DFT results

At the DFT-r2SCAN level, CdZn₄Te₅ (space group Cm) shows a calculated energy gap of 1.59 eV.
According to r2SCAN+SOC, an Ir₂AuSi₂(101) slab (space group I4/mmm) (3.5 Å thick) has a calculated energy gap of 0.00 eV.
According to HLE17, the (110) surface of Cs2NaScH6 (space group Fm-3m) (9.4 Å film) has a calculated energy gap of 3.25 eV.
According to DFT-HSE06, a Mn₃Ge(101̄1) slab (space group P6₃/mmc) (15.0 Å thick) has a calculated energy gap of 0.00 eV. Experimentally, bulk Mn3Ge (phase not stated) has a band gap of 0 eV (a metal, no gap).
At the DFT-r2SCAN level, the (110) surface of MgAuSb (space group F-43m) (13.7 Å film) shows a calculated energy gap of 0.00 eV.
At the DFT-HSE06 level, a Ti₂InS(112̄0) slab (space group R3m) (5.0 Å thick) shows a calculated energy gap of 0.00 eV.
At the DFT-HSE06 level, CoPd₄Al₅ (space group P4/mmm) shows a calculated energy gap of 0.00 eV.
At the HSEsol level, a NaCdPS₄(100) slab (space group I4̄) (12.8 Å thick) shows a calculated energy gap of 3.55 eV.
According to DFT-HSE06, an AgAsO₃(110) slab (space group C2/m) (12.2 Å thick) has a calculated energy gap of 2.28 eV.
According to HSE12s, SrCuGe₂ (space group P2₁/m) has a calculated energy gap of 0.00 eV.
At the HISS level, an In₅P₄As(112̄0) slab (space group R3̄m) (5.8 Å thick) shows a calculated energy gap of 0.00 eV.
According to DFT-r2SCAN, a Ti₄NbGa₃(100) slab (space group I4/mmm) (4.4 Å thick) has a calculated energy gap of 0.00 eV.
At the DFT-PBEsol level, the (010) surface of Cs2LiSb (space group Cmcm) (17.5 Å film) shows a calculated energy gap of 0.45 eV.
At the DFT-r2SCAN level, a Sn₂SiGe₂(010) slab (space group C2/m) (3.8 Å thick) shows a calculated energy gap of 0.00 eV.
According to WC, TiNi₃Zn₂ (space group P4/mmm) has a calculated energy gap of 0.00 eV.
At the DFT (LDA) level, the (001) surface of AgCuO2 (space group P21/c) (7.2 Å film) shows a calculated energy gap of 0.00 eV.
At the HISS level, an YScN₂(001) slab (space group I4₁/amd) (13.9 Å thick) shows a calculated energy gap of 1.60 eV.
At the DFT-HSE06 level, an Y₃PdAg₂(110) slab (space group P4/mmm) (7.5 Å thick) shows a calculated energy gap of 0.00 eV.
According to DFT-HSE06, Co₄PdNi (space group P6̄m2) has a calculated energy gap of 0.00 eV.
At the DFT-PBEsol level, TaSn₂ (space group I4/mcm) shows a calculated energy gap of 0.00 eV.
According to DFT-HSE06, the (001) surface of MgCuP (space group P4/nmm) (12.2 Å film) has a calculated energy gap of 0.92 eV.
According to rVV10, a nanosheet of Ti₂SbTe₂ (space group R3̄m) (N = 2 layers) has a calculated energy gap of 0.00 eV.
According to MS1, the (010) surface of GaAlAsSb (space group Cm) (8.0 Å film) has a calculated energy gap of 0.00 eV.
At the DFT-HSE06 level, a SrN₆(010) slab (space group Fddd) (14.4 Å thick) shows a calculated energy gap of 4.72 eV.